Computed values

compound	system	method	remark	ionization potential [eV]
InSbSe$_{3}$	2D slab	GGA-PBE	doubtful	5.41